DFT results

hybrid DFT (HSE06) gives Zr substituting for Hf neighboring N substituting for O in monoclinic hafnium(IV) oxide (P2<sub>1</sub>/c) (charge 0, spin 1/2, on the O site with 3 Hf at a mean 2.08 Å, about C1 symmetry, nucleus: O with 1 Zr at 2.04 Å and 2 Hf at 2.05 to 2.15 Å, 2.79 Å from the atom with the most spin) (remark: this charge is never the stable one; the sign means little, as η is near 1) a quadrupolar coupling constant χ of oxygen-17 of 0.86 MHz and an asymmetry parameter η of 0.93.